* hydroxylated (-111) face of monoclinic-phase HfO2 bearing 2.3 terminal and 2.3 bridging OH groups per square nanometer, Hf atom (bonded to 4 N and C, and to 2 O of the surface) of intact adsorbed Hf(NEtMe)4, adsorption density 0.76 nm⁻²: PBEsol ΔSCF on r2SCAN+rVV10 geometries (remark: not checked against measurements; less sure for a transition metal in a compound) core-level Hf 4f7/2 binding-energy shift (relative to Hf bonded to 4 N in gaseous Hf(NEtMe)4) 0.70 eV